DFT results

Zr3Ga (#223) by HSE → V/N 20.8 Å^3/atom
Mo2S3Te (Pm) by rev-vdW-DF2 → V/N 20.3 Å^3/atom
V4Mo3W (Fmmm) by HSE → V/N 14.3 Å^3/atom
InSbO3 (#160) by LAK → V/N 16.2 Å^3/atom
CdHgTe2 (#122) by Stillinger-Weber (force field) → V/N 33.8 Å^3/atom
VRu2Si (Fm-3m) by LAK (remark: not the ground state) → V/N 13.3 Å^3/atom
Ag3NbSe4 (#215) by GGA-PBEsol → V/N 28.2 Å^3/atom
Rb2PtSe2 (#71) by B3LYP → V/N 31.4 Å^3/atom
HfPtS3Se (#8) by r2SCAN+D3(BJ) → V/N 21.4 Å^3/atom
Al2Ru (#47) by HSE → V/N 13.8 Å^3/atom
Co4Al5Si3 (#215) by DFT-LDA → V/N 13.5 Å^3/atom
Mg5SSe4 (#139), -0.75% biaxial strain in the (001) plane by r²SCAN → V/N 19.7 Å^3/atom